Computed values

Q: What does r2SCAN ΔSCF on r2SCAN+rVV10 geometries give for a surface Ir atom (bonded to 9 Ir, and to Cl and W of the adsorbate; 0.1 Å above the adsorbate-free surface's top heavy atom; one of 2 alike) beside the adsorbed product of the step WCl4* → WCl3* + Cl* (earlier: WCl5 dissociates at its bond to Cl) on bare Ir(111) (coverage 0.98 per nm²) (remark: its lab check passed, but had no case like this; the product may have lower forms)?
A: The Ir 4f7/2 binding energy (referenced to the Fermi level, calibrated to one measured line) is 60.52 eV, the Ir 4f7/2 binding energy shift relative to the substrate peak is -0.29 eV, the Ir 4f7/2 initial-state shift vs. the substrate line is -0.33 eV and the screening component of the substrate-referenced iridium 4f7/2 binding-energy shift is 0.04 eV.